Calculated properties

ZrGeSb(100) (space group No. 129), 3.8 Å slab by PBE (remark: doubtful: it includes the strain energy of another functional's geometry) -> surface energy 1.18 J/m^2
Ta<sub>3</sub>GeSi<sub>5</sub>(001) (space group No. 5), 19.8 Å slab by PET-MAD-S 1.6 (machine-learned potential) -> surface energy 2.30 J/m^2
hexagonal WC (space group P-6m2), (11-20) surface, 4.4 Å film by PET-MAD-S 1.6 (machine-learned potential) -> surface energy 4.06 J/m^2; vs measured: WC (P-6m2): mean surface energy 2.8 J/m²
L12 Pt<sub>3</sub>Fe(111), 8.9 Å slab by PBEsol (remark: not the ground state) -> surface energy 1.89 J/m^2
CuPt-type InAlP<sub>2</sub>(11-20), 4.0 Å slab by LDA (remark: doubtful: it includes the strain energy of another functional's geometry) -> surface energy 0.78 J/m^2
t-hafnia(100), 9.0 Å slab by PBE -> surface energy 1.43 J/m^2
FeNiZnSn(110) (space group No. 99), 8.6 Å slab by WC (remark: doubtful: it includes the strain energy of another functional's geometry) -> surface energy 1.11 J/m^2
AuCuCd2Pb2 (space group F222), (110) surface, 7.1 Å film by PET-MAD-S 1.6 (machine-learned potential) -> surface energy 0.58 J/m^2
KMnS2 (space group C2/c), (001) surface, 9.7 Å film by PBE (remark: doubtful) -> surface energy 0.52 J/m^2
hcp Hf (space group P63/mmc), (10-10) surface, 5.5 Å film by PBE (remark: doubtful: it includes the strain energy of another functional's geometry) -> surface energy 1.90 J/m^2
Na5LiC6 (space group Imm2), (010) surface, 6.1 Å film by PBEsol -> surface energy 0.42 J/m^2
AlGa2N3 (space group Imm2), (100) surface, 4.7 Å film by r²SCAN+D4+SOC (remark: doubtful: it includes the strain energy of another functional's geometry) -> surface energy 2.49 J/m^2